According to DFT (LDA), FeC2N2Te2 [C2/m] (remark: doubtful) has an electron effective mass of 0.49 m_0.
According to rev-vdW-DF2, a 2D slab of SnPS3 [R-3] (1 layer thick) has an electron effective mass of 0.77 m_0.
At the r²SCAN+D4 level, a 2D slab of In4TeSeS2 [Pm] (2-layer) shows an electron effective mass of 0.21 m_0.
According to PBEsol+D3, Ge3Sn3N8 [Pm] has an electron effective mass of 0.17 m_0.
According to LDA (VWN), a 2D slab of 3R-molybdenum disulfide (1 layer thick) has an electron effective mass of 0.46 m_0.
According to DFT (r2SCAN), InGaAlP3 [P3m1] has an electron effective mass of 0.16 m_0.
According to DFT (PBE), HfZr4O10 [I4/m] has an electron effective mass of 0.77 m_0.
According to r²SCAN+rVV10, Mg4Zn3O7 [C2/m] has an electron effective mass of 0.31 m_0.
According to DFT (LDA), Cu2BiSbS4 [Pmn21] has an electron effective mass of 0.58 m_0.
At the DFT (PBE) level, Mg5HgSSe5 [Cm] shows an electron effective mass of 0.18 m_0.
At the DFT (PBEsol) level, magnesium metagermanate [C2/m] shows an electron effective mass of 0.34 m_0.
According to GLLB-SC, MgCd2Zn3Se6 [P31m] has an electron effective mass of 0.14 m_0.
According to DFT (LDA), zirconium tetrachloride [P2/c] has an electron effective mass of 2.21 m_0.
According to PBE+D3(BJ), a sheet of CdI2-type MgI2 [P-3m1] (1 layer) has an electron effective mass of 0.39 m_0.
At the DFT (LDA) level, arsenic triiodide [R-3] shows an electron effective mass of 0.43 m_0.
According to DFT (PBEsol), AlGa2F9 [P-3m1] has an electron effective mass of 0.47 m_0.
According to DFT (PBE), a 2D slab of Pb2SO (remark: doubtful) has an electron effective mass of 0.65 m_0.
According to DFT (LDA), WSSe [P-3m1] has an electron effective mass of 0.49 m_0.
At the SCAN level, Al6As2PSb3 [P31m] shows an electron effective mass of 0.15 m_0.
According to DFT (r2SCAN), Sc4AlN5 [Immm] (remark: doubtful) has an electron effective mass of 0.29 m_0.
At the rev-vdW-DF2 level, Sn2SSe [Amm2] shows an electron effective mass of 0.19 m_0.
At the r²SCAN+D3(BJ) level, a 2D slab of beta-zirconium nitride chloride (1 layer thick) shows an electron effective mass of 0.54 m_0.
At the DFT (PBEsol) level, InScAl2O6 [R3] shows an electron effective mass of 0.41 m_0.
At the PBE+D3(BJ) level, Mg2Ge2AsP3 [C2] shows an electron effective mass of 0.14 m_0.